crystal & system & method & remark & result \\
\hline
bare Ru(0001) & Si atom (bonded to 3 H and N) of intact adsorbed SiH3(NiPr2), coverage 0.99 per nm² & RPBE ΔSCF on r2SCAN+rVV10 geometries & its lab check passed, but had no case like this; at best metastable, as a reacted form is lower; the hole is probably overscreened in this small cell; a charge-transfer final state, so the main line may lie higher & core-level Si 2p3/2 binding energy (from the Fermi level, calibrated to one measured line) 101.05 eV \\
clean m-HfO2(-111) & Si atom (in H6NSi2; bonded to 3 H and N; one of 2 alike) of reacted trisilylamine (split into SiH3 (on O) and H6NSi2 (on Hf)), surface concentration Γ = 0.76 nm⁻² & PBEsol ΔSCF on r2SCAN+rVV10 geometries & its lab check passed, but had no case like this; other products may be lower & core-level Si 2p3/2 binding energy (from the vacuum level of the adsorbate-free surface, calibrated to one measured line) 105.93 eV \\
bare RuAl(110) & Si atom (in Cl2Si; bonded to 2 Cl, and to 2 Ru of the surface) of reacted SiHCl3 (split into Cl2Si (on Ru), H (on Ru) and Cl (on Al and Ru)), coverage 1.00 per nm² & PBEsol ΔSCF on r2SCAN+rVV10 geometries & its lab check passed, but had no case like this; other products may be lower & core-level Si 2p3/2 binding energy (from the Fermi level, calibrated to one measured line) 100.33 eV \\
amorphous InGaZnO4 with 6.9 OH per nm² & Si atom (in H8NSi3; bonded to 3 H and N; one of 2 alike) of reacted trisilylamine (split into H8NSi3 (on O) and H (on Ga)), coverage 0.86 per nm² & PBEsol ΔSCF on r2SCAN+rVV10 geometries & its lab check passed, but had no case like this; one small patch, and a learned potential made the glass; the surface is metastable, as it has a lower form; other products may be lower & core-level Si 2p3/2 binding energy (from the vacuum level of the adsorbate-free surface, calibrated to one measured line) 105.85 eV \\